Computed values

crystal & space group & case & functional & remark & result \\
\hline
chalcopyrite magnesium germanium arsenide & - & cobalt-for-germanium substitution & r²SCAN, against HSE06's band edges & - & donor level below the CBM 1.25 eV; acceptor ionization energy ΔE$_{A}$ from the valence band edge 0.57 eV; min(E$_{T}$ − E$_{V}$, E$_{C}$ − E$_{T}$) for the deepest defect level 0.66 eV \\
monoclinic germanium phosphide & - & interstitial copper atom & r²SCAN+rVV10, against HSE06's band edges & - & donor level below the CBM 0.29 eV; min(E$_{T}$ − E$_{V}$, E$_{C}$ − E$_{T}$) for the deepest defect level 0.29 eV \\
PtGe64 & R-3m & interstitial H & a hydrogen-like model (on r²SCAN's band mass) & a hydrogen-like estimate & donor level below the CBM 0.00 eV; min(E$_{T}$ − E$_{V}$, E$_{C}$ − E$_{T}$) for the deepest defect level 0.00 eV \\
Bi$_{3}$SbTe$_{6}$ & R$\bar{3}$m, No. 166 & interstitial copper atom & a hydrogen-like model (on r²SCAN+rVV10's band mass) & a hydrogen-like estimate & donor level below the CBM 0.00 eV; min(E$_{T}$ − E$_{V}$, E$_{C}$ − E$_{T}$) for the deepest defect level 0.00 eV \\
Ag$_{2}$BeSiS$_{4}$ & I$\bar{4}$, No. 82 & interstitial nitrogen atom & r²SCAN, against HSE06's band edges & - & donor level below the CBM 2.58 eV; acceptor ionization energy ΔE$_{A}$ from the valence band edge 1.87 eV; min(E$_{T}$ − E$_{V}$, E$_{C}$ − E$_{T}$) for the deepest defect level 1.51 eV \\
KCu$_{2}$VS$_{4}$ & Ama2, No. 40 & nickel-for-copper substitution & r²SCAN, against HSE06's band edges & - & donor level below the CBM 1.60 eV; min(E$_{T}$ − E$_{V}$, E$_{C}$ − E$_{T}$) for the deepest defect level 0.80 eV; acceptor ionization energy ΔE$_{A}$ from the valence band edge 1.31 eV; classical capture barrier height in the configuration coordinate diagram 1.00 eV; acceptor-related emission peak energy 1.04 eV \\
Lu$_{2}$Mo$_{4}$O$_{15}$ & P2$_{1}$/c, No. 14 & interstitial gallium atom & r²SCAN, against HSE06's band edges & - & donor level below the CBM 0.66 eV; min(E$_{T}$ − E$_{V}$, E$_{C}$ − E$_{T}$) for the deepest defect level 1.79 eV \\
In3GaO6 & R-3 & Sn on In's site & a hydrogen-like model (on r²SCAN's band mass) & a hydrogen-like estimate & donor level below the CBM 0.02 eV; min(E$_{T}$ − E$_{V}$, E$_{C}$ − E$_{T}$) for the deepest defect level 0.02 eV \\
GeAs$_{2}$Se$_{4}$ & R$\bar{3}$m, No. 166 & interstitial silver atom & a hydrogen-like model (on r²SCAN+rVV10's band mass) & a hydrogen-like estimate & donor level below the CBM 0.00 eV; min(E$_{T}$ − E$_{V}$, E$_{C}$ − E$_{T}$) for the deepest defect level 0.00 eV \\
CaGeO3 perovskite & Pnma & interstitial Cl & r²SCAN, against HSE06's band edges & - & donor level below the CBM 0.81 eV; min(E$_{T}$ − E$_{V}$, E$_{C}$ − E$_{T}$) for the deepest defect level 1.19 eV \\
wurtzite InSb & P63mc & interstitial In & a hydrogen-like model (on r²SCAN+rVV10's band mass) & a hydrogen-like estimate & donor level below the CBM 0.00 eV; min(E$_{T}$ − E$_{V}$, E$_{C}$ − E$_{T}$) for the deepest defect level 0.00 eV \\
C$_{6}$H$_{12}$O & Pc, No. 7 & vanadium-for-carbon substitution & r²SCAN+rVV10, against HSE06's band edges & - & donor level below the CBM 4.50 eV; acceptor ionization energy ΔE$_{A}$ from the valence band edge 4.68 eV; min(E$_{T}$ − E$_{V}$, E$_{C}$ − E$_{T}$) for the deepest defect level 2.66 eV; defect-related photoluminescence (PL) peak energy 3.70 eV; classical capture barrier height in the configuration coordinate diagram 4.28 eV \\
Sr$_{6}$CaSn(BO$_{3}$)$_{6}$ & R$\bar{3}$, No. 148 & interstitial bromine atom & r²SCAN, against HSE06's band edges & - & donor level below the CBM 3.94 eV; acceptor ionization energy ΔE$_{A}$ from the valence band edge 2.12 eV; min(E$_{T}$ − E$_{V}$, E$_{C}$ − E$_{T}$) for the deepest defect level 2.12 eV \\
Ga7AlO12 & P-1 & interstitial Au & a hydrogen-like model (on r²SCAN's band mass) & a hydrogen-like estimate & donor level below the CBM 0.04 eV \\
InAl$_{3}$N$_{4}$ & Cm, No. 8 & copper-for-indium substitution & r²SCAN, against HSE06's band edges & - & donor level below the CBM 2.91 eV; acceptor ionization energy ΔE$_{A}$ from the valence band edge 1.70 eV; min(E$_{T}$ − E$_{V}$, E$_{C}$ − E$_{T}$) for the deepest defect level 1.70 eV \\
Ca$_{6}$Ge$_{2}$O & P2$_{1}$/c, No. 14 & interstitial iron atom & r²SCAN, against HSE06's band edges & - & donor level below the CBM 0.35 eV; min(E$_{T}$ − E$_{V}$, E$_{C}$ − E$_{T}$) for the deepest defect level 0.35 eV \\
CdZnSi$_{2}$As$_{4}$ & I$\bar{4}$, No. 82 & tin-for-arsenic substitution & r²SCAN, against HSE06's band edges & - & donor level below the CBM 1.40 eV; acceptor ionization energy ΔE$_{A}$ from the valence band edge 0.78 eV; min(E$_{T}$ − E$_{V}$, E$_{C}$ − E$_{T}$) for the deepest defect level 0.78 eV \\
InAl$_{3}$P$_{4}$ & P$\bar{4}$3m, No. 215 & vanadium-for-indium substitution & r²SCAN, against HSE06's band edges & - & donor level below the CBM 2.07 eV; acceptor ionization energy ΔE$_{A}$ from the valence band edge 2.07 eV; min(E$_{T}$ − E$_{V}$, E$_{C}$ − E$_{T}$) for the deepest defect level 0.34 eV \\
Cu$_{2}$GeTeS$_{2}$ & Imm2, No. 44 & cobalt-for-copper substitution & r²SCAN, against HSE06's band edges & - & donor level below the CBM 0.54 eV; min(E$_{T}$ − E$_{V}$, E$_{C}$ − E$_{T}$) for the deepest defect level 0.46 eV; defect-related photoluminescence (PL) peak energy 0.43 eV; classical capture barrier height in the configuration coordinate diagram 0.40 eV \\
InAlP$_{2}$ & P$\bar{4}$m2, No. 115 & interstitial zinc atom & r²SCAN, against HSE06's band edges & - & donor level below the CBM 0.43 eV; min(E$_{T}$ − E$_{V}$, E$_{C}$ − E$_{T}$) for the deepest defect level 0.73 eV \\
AlSiCN & P3m1, No. 156 & interstitial iron atom & r²SCAN, against HSE06's band edges & - & donor level below the CBM 2.32 eV; acceptor ionization energy ΔE$_{A}$ from the valence band edge 3.39 eV; min(E$_{T}$ − E$_{V}$, E$_{C}$ − E$_{T}$) for the deepest defect level 2.09 eV \\
y-yttrium disilicate & - & interstitial nickel atom & r²SCAN, against HSE06's band edges & - & donor level below the CBM 2.76 eV; acceptor ionization energy ΔE$_{A}$ from the valence band edge 5.73 eV; min(E$_{T}$ − E$_{V}$, E$_{C}$ − E$_{T}$) for the deepest defect level 3.06 eV \\
Ag3Hg2In3Te8 & P-4 & interstitial Ag & a hydrogen-like model (on r²SCAN+rVV10's band mass) & a hydrogen-like estimate & donor level below the CBM 0.01 eV; min(E$_{T}$ − E$_{V}$, E$_{C}$ − E$_{T}$) for the deepest defect level 0.01 eV \\
sinoite (disilicon dinitride oxide) & - & interstitial hydrogen atom & r²SCAN, against HSE06's band edges & - & donor level below the CBM 2.75 eV; min(E$_{T}$ − E$_{V}$, E$_{C}$ − E$_{T}$) for the deepest defect level 2.75 eV; acceptor ionization energy ΔE$_{A}$ from the valence band edge 3.86 eV; E$_{f}$(H_i⁺, E$_{F}$ = E$_{VBM}$) -1.12 eV \\